Simulation summary

Within DFT (PBE), rhombohedral NaCrSe₂ in No. 166 is found to have an a of 3.778 angstrom, a c of 20.48 angstrom, a calculated density of 4.584 g cm⁻³, a ⟨dNN⟩ of 2.676 angstrom and a smallest interatomic separation of 2.569 angstrom. Experimentally, it has a = 3.729, c = 20.48 Å (rhombohedral).